First-principles data

C on O's site with added H near the interface of amorphous Al2O3 on amorphous InGaZnO4, 0.1 Å into the amorphous InGaZnO4 from interface 2 by r²SCAN (remark: one site in one model; includes a wider rearrangement of the stack; an unsure charge correction; its depth differs with its charge; not checked against measurements) -> energy released on binding a free H atom, with the defect in charge state +4 both before and after 1.82 eV, energy released on binding a free H atom, with the defect in charge state +2 both before and after 2.89 eV
acetic acid-assisted hydrolysis of the Si-N bond of SiF3-N(SiH3)2 (a cluster model of silicon nitride) in aqueous solution, 3 additional explicit water molecules, 1 M etchant, associative mechanism by ωB97M-V/SMD//B3LYP-D4 (remark: this method missed its lab check) -> G(reactant complex) − G(separated reactants) at 25 °C 26.2 kJ mol⁻¹, G(TS1) − G(separated reactants) for Si–O formation at 25 °C 35.0 kJ mol⁻¹, ΔG(INT1, adduct) at 25 °C relative to separated reactants 5.5 kJ mol⁻¹, relative Gibbs energy of the adduct INT2 (25 °C, separated reactants as zero) 5.7 kJ mol⁻¹, relative Gibbs energy of the third transition state (hydrogen transfer, 25 °C, separated reactants = 0) 25.5 kJ mol⁻¹, Gibbs free energy change for forming the third intermediate (adduct) from the isolated reactants at 25 °C 5.4 kJ mol⁻¹
fcc Cu symmetric tilt Σ5 (310)/[001] GB with Pt solute, solute swapped for a Cu atom 1.6 Å from the plane of the boundary, one per 0.81 nm² of boundary area by r²SCAN (remark: this method missed its lab check) -> segregation energy from substitutional solution in bulk copper (negative when the solute is bound) -0.03 eV
amorphous In-Ga-Zn oxide (In:Ga:Zn = 3:1:2), O atom (bonded to 2 In, 1 Ga and 1 Zn; 3.91 Å from the defect) at interstitial H (charge +1; as a hydroxyl; nearest metals Zn at 2.4 Å, Zn at 2.5 Å, Zn at 2.7 Å, Zn at 2.8 Å and Ga at 3.1 Å) by r²SCAN (remark: not checked against measurements; a learned potential made the glass; without the cell's charged background, about 0.2 eV higher per unit of positive charge; with the core hole its sign may differ) -> O 1s binding energy shift without final-state effects, relative to the O average in the defect-free film 0.12 eV, initial-state O 1s core-level shift (CLS) from the same atom's binding energy in the pristine structure 0.02 eV
diffusion of the interstitial N along the Σ5 (210)[001] symmetric tilt grain boundary in CsCl-type NiAl by RPBE (remark: not checked against measurements) -> diffusion barrier along [001] 0.63 eV, diffusion barrier along [1-20] 1.69 eV, lowest-direction migration energy relative to bulk 0.23 eV, migration barrier in the easiest direction minus the bulk's, plus the segregation energy -1.41 eV
Mo(110) with one threefold-site O atom per two top-layer Mo atoms (2×1 periodicity), F atom (bonded to C) of intact adsorbed CF2, surface coverage 0.89 nm⁻² by r2SCAN ΔSCF on r2SCAN+rVV10 geometries (remark: its lab check passed, but had no case like this) -> F 1s core-level binding energy relative to E_F (calibrated against one experimental peak) 685.63 eV
HfC (space group Fm-3m, no. 225), solute Rh atoms, rich limits from the elemental reference phases or the onset of spontaneous vacancy formation, neglecting secondary compound phases by RPBE on r2SCAN geometries (remark: not checked against measurements) -> equilibrium interstitial diffusion activation energy Q in the Hf-rich limit, measured from its lowest-energy site 5.11 eV, equilibrium interstitial diffusion activation energy Q in the C-rich limit, measured from its lowest-energy site 6.23 eV
a-GaZnO (Ga:Zn = 1:2), Ga atom (neighbours O at 1.80, 1.84 and 1.85 Å; H at 1.68 Å; nearest metal Zn at 2.93 Å; 1.68 Å from the defect) at an O vacancy holding one H (charge +1; as H on metal; the missing O was bonded to 1 Ga and 2 Zn; nearest metals Ga at 1.8 Å, Zn at 1.9 Å, Zn at 2.6 Å, Zn at 3.4 Å and Ga at 3.4 Å) by r2SCAN ΔSCF (remark: not checked against measurements; a learned potential made the glass; without the cell's charged background, about 0.2 eV higher per unit of positive charge) -> Ga 2p XPS binding energy shift vs. the mean over Ga atoms in the defect-free film 0.10 eV
InGaZnO4 (space group P2/m), Hf on In's site next to W on In's site, with its cations ordered, on the In site with 6 O neighbours at a mean 2.19 Å and the In site with 6 O neighbours at a mean 2.19 Å, net spin 1 μB at charge +3 and 2 μB at charge +2, in a metastable form at charge +3 by HSE (remark: the pair isn't bound at some charges; such values missed their lab check) -> relaxation energy in charge state +3, from the equilibrium geometry of charge state +2 0.91 eV, Huang–Rhys factor in charge state +3, starting from the geometry of charge state +2 22, effective phonon energy ħΩ in charge state +3, along the +3/+2 configuration coordinate 36 meV, relaxation energy in charge state +2, from the equilibrium geometry of charge state +3 0.91 eV, Huang–Rhys factor in charge state +2, starting from the geometry of charge state +3 23, effective phonon energy ħΩ in charge state +2, along the +3/+2 configuration coordinate 34 meV
bare Rh(111), ordered monolayer of the carboxylic acid C3H6O2 (R-COOH → RCOO* + ½ H2, R = ethyl), 5.36 molecules per nm², 1 per cell by optB88-vdW on rev-vdW-DF2 geometries (remark: this kind of calculation missed its lab check; such changes were mostly too negative; noisy by about 0.05 eV) -> ΔWF upon coating -1.65 eV
product complex (PC) of the gas-phase silylation reaction Zr(N(CH3)2)4 + SiH4 → Zr(N(CH3)2)3(SiH3) + HN(CH3)2, singlet state by ωB97M-V//ωB97X-D3(BJ) (remark: not checked against measurements) -> H(298 K) − ΣH(free reactants, 298 K) 14.4 kJ mol⁻¹
gaseous AlH2(NH2), name: amidodihydridoaluminium by G0W0@ωB97X-D3(BJ)//ωB97X-D3(BJ) (remark: not checked against measurements) -> electron binding energy of occupied level 2, numbered downward from the highest with degenerate levels taken together 11.3 eV, electron binding energy of occupied level 3, numbered downward from the highest with degenerate levels taken together 12.7 eV, electron binding energy of occupied level 4, numbered downward from the highest with degenerate levels taken together 15.4 eV, electron binding energy of occupied level 5, numbered downward from the highest with degenerate levels taken together 16.6 eV, electron binding energy of occupied level 6, numbered downward from the highest with degenerate levels taken together 26.4 eV